Computed values

InGaZnO₄ in a low-density amorphous state at 5.53 g/cm³, Zn atom (bonded to 4 O; 3.75 Å from the defect) at interstitial H (charge -1; as a hydroxyl; nearest metals Ga at 2.6 Å, Ga at 2.7 Å, Zn at 2.8 Å, In at 2.9 Å and In at 3.0 Å)
functional: HSE06 on r²SCAN geometries
remark: such values missed their lab check; a learned potential made the glass; metals trap two of the electrons, and in HSE06 such forms are almost never as stable as charge +1; includes a lasting rearrangement of the glass
C_Q (e²qQ/h) of ⁶⁷Zn: 45.5 MHz